DFT results

- AlN(0001) with 3/4 ML NH₂ and 1/4 ML NH₃ on the top-layer Al atoms, reaction N-H* + MoO2Cl2 → N-MoO2Cl* + HCl, 1.00 nm² supercell, gas pressure 10 Pa: transition-state theory on ωB97M-V//r²SCAN+rVV10 (remark: r2SCAN+rVV10 missed its lab check on sticking probabilities; a higher saddle may lie on the way; a lower path may exist; other bonds change too; the adsorbed by-product has given its proton to another atom; the polar slab has an unscreened field; the saddle may be that of another motion) log k_b (base 10, backward reaction, s⁻¹) at 250 °C 3.7
- non-crystalline SiO₂ with 4.1 surface OH per nm², reaction O-Si(OEt)3* + H2O → O-Si(OH)(OEt)2* + EtOH (co-reactant's ligand exchange; following O-H* + Si(OEt)4 → O-Si(OEt)3* + EtOH; the grafted Si is bonded to one O of the surface), 1.45 nm² surface cell: transition-state theory on HSE06-D3(BJ)//r²SCAN+rVV10 (remark: r2SCAN+rVV10 missed its lab check on barriers; a higher saddle may lie on the way; a lower path may exist; one patch of a glass that a learned potential made) log k (base 10, s⁻¹) referenced to the adsorbed state, T = 300 °C 1.9, log k (base 10, s⁻¹) referenced to the adsorbed state, T = 400 °C 3.2
- single-layer WSe₂ stacked on polar single-layer Ga₂Se₃ with the α-In₂Se₃ structure, 30°-twisted 2×2-on-√3×√3 heterostructure, misfit strain in the polar layer, its tetrahedral side in contact, its dipole directed toward WSe₂: rev-vdW-DF2 (remark: not checked against measurements) interlayer binding energy per unit area 15.49 meV Å⁻², distance from the top atomic plane of the lower layer to the bottom atomic plane of the upper layer 3.480 angstrom
- Al-N bond-breaking step in wet etching by aqueous HF₂⁻ (with AlN in alkali modeled as the [Al(OH)₃-NH₂]⁻ cluster), 3 additional explicit H₂O, etchant at 1 mol L⁻¹, path starting with binding of the new group at the metal center: ωB97M-V/SMD//B3LYP-D4 (remark: this method missed its lab check; continuum solvation is poor at so high a charge; the metal has fewer neighbors than in many solids, so may react far more easily than its film; the metal may hold too few waters; ωB97M-V's barriers on metals are below measured ones) gas-phase electronic energy component of the Gibbs free energy of activation at 25 °C 85.8 kJ mol⁻¹, ΔΔG‡_solv (continuum model, 25 °C) -74.6 kJ mol⁻¹, zero-point component ΔE_ZPE of the Gibbs activation energy at 25 °C 0.1 kJ mol⁻¹, thermal enthalpy term in the activation free energy at 25 °C -1.3 kJ mol⁻¹, −TΔS‡ at 25 °C 2.6 kJ mol⁻¹
- monoclinic HfO₂, Sn_Hf-N_O pair, charge +4, at a 3-fold site of O, C1 symmetry, local vibrational mode: the 2nd highest of 2, an asymmetric O-N-O stretch: DFT-r2SCAN (remark: its lab check passed, but had no case like this) change in harmonic vibrational frequency on ¹⁵N labelling of the ¹⁴N atom of the defect -17.4 cm^-1, Δω_harm (¹⁶O → ¹⁸O at an O site 1.38 Å from the defect N) -13.3 cm^-1
- clean Si(001)-2×1, reaction BH3(g) → BH2* + H* (dissociative adsorption; BH2 goes to the Sb atom and H to the Si atom) at the two atoms of one dimer (bare Si and bare Sb), 2.36 nm² cell: transition-state theory on HSE06-D3(BJ)//r²SCAN+rVV10 (remark: r2SCAN+rVV10 missed its lab check on barriers; a higher saddle may lie on the way; the adsorbed state is at another site) log k (base 10, s⁻¹) referenced to the adsorbed state, T = 400 °C 1.7, log k (base 10, s⁻¹) referenced to the adsorbed state, T = 600 °C 4.5, log k (base 10, s⁻¹) referenced to the adsorbed state, T = 800 °C 6.2, log k (base 10, s⁻¹) referenced to the adsorbed state, T = 1000 °C 7.4
- amorphous SiO₂ on an amorphous InGaZnO₄ substrate, O vacancy with added N (charge -1; 0.9 Å into the amorphous InGaZnO4 from the interface; nearest its centre are N at 0.0 Å, Si at 1.7 Å and Ga at 1.9 Å) in a stack: PBEsol on HSE06 geometries (remark: atoms' shifts narrowly missed their lab check; one small model of the interface) initial-state O 1s XPS shift produced by the defect at a single atomic site 3.0 Å from its center -0.30 eV, initial-state O 1s core-level shift (CLS) in binding energy due to the defect for a single atom at 3.2 Å from its centre (lower in value of 2 inequivalent sites there) -0.58 eV, initial-state O 1s core-level shift (CLS) in binding energy due to the defect for a single atom at 3.2 Å from its centre (higher in value of 2 inequivalent sites there) -0.29 eV, initial-state O 1s core-level shift (CLS) in binding energy due to the defect for a single atom at 3.3 Å from its centre (lower in value of 2 inequivalent sites there) -0.32 eV, initial-state O 1s core-level shift (CLS) in binding energy due to the defect for a single atom at 3.3 Å from its centre (higher in value of 2 inequivalent sites there) -0.25 eV, initial-state Zn 2p XPS shift produced by the defect at a single atomic site 3.6 Å from its center -0.22 eV
- 4H-SiC, Mg_Si, 4H polytype, charge 0, spin 1, on the quasi-cubic site of Si, about Cs symmetry, nucleus: C with 4 Si at 1.88 to 1.90 Å, 2.89 Å from the atom with the most spin, mean of 2 alike: r²SCAN on HSE06 geometries spin density integrated over the atom's Voronoi cell 0.060 electrons